{"compound": "glassy MgAl2O4", "system": "one Kr atom, single-cell bottleneck, center-to-nearest-atom distance 0.8 Å in the pristine glass, closest approach 2.43 Å between Kr and Al, evaluated at the transition state", "method": "r²SCAN+rVV10", "remark": "a learned potential made the glass; bonds of the glass change; a lower path may be missing", "krypton partial charge from Bader analysis [e]": -0.05, "greatest distance moved by any atom of the glass [Å]": 1.96, "strain energy stored in the glass [eV]": 4.06}
{"compound": "glassy GeSe2", "system": "one Kr atom, at rest in the lowest-energy site of one cell, centered 3.64 Å from the nearest atom of the pristine glass, shortest contact Kr–Se 3.75 Å", "method": "r²SCAN+rVV10", "remark": "a learned potential made the glass", "krypton partial charge from Bader analysis [e]": -0.02, "greatest distance moved by any atom of the glass [Å]": 0.13, "strain energy stored in the glass [eV]": 0.01}
{"compound": "glassy TiSi2O6", "system": "one Kr atom, at one cell's bottleneck, in a ring of 3 Ti, 4 Si and 7 O atoms, centred 2.19 Å from the nearest atom of the undisturbed glass, closest contact Kr to O 2.66 Å, at the transition state", "method": "r²SCAN+rVV10", "remark": "a learned potential made the glass", "krypton partial charge from Bader analysis [e]": 0.03, "greatest distance moved by any atom of the glass [Å]": 0.58, "strain energy stored in the glass [eV]": 1.01}